Computed values

Formula; Case; Functional; Remark; Lower limit of log10(uptake rate on oxidized W / uptake rate on SiOCH) at 150 °C; Upper end of the estimated range of log10 of the oxidized W to SiOCH uptake rate ratio at 150 °C
amorphous WO3 with 4.1 OH per nm² (a model of tungsten's native oxide) versus methylated amorphous SiO2 (a model of SiOCH), with 2.8 Si-CH3 and 1.4 OH per nm²; "initial uptake of bis(ethylcyclopentadienyl)ruthenium after the inhibitor trimethoxy(propyl)silane (100 Pa; a full layer wherever it stays), precursor partial pressure 10 Pa"; transition-state theory on rev-vdW-DF2//r2SCAN+rVV10 (no better than guessing on published processes); "this method missed its lab check on sticking probabilities; first steps on ideal surfaces, not a film's selectivity; one patch of a glass that a learned potential made; the limits are for a further step that takes 1 s or no time; the slab may have a lower form; this approach missed its lab check on selectivity; uptake on SiOCH may be too high; uptake on oxidised W is rough"; -17.2; -14.2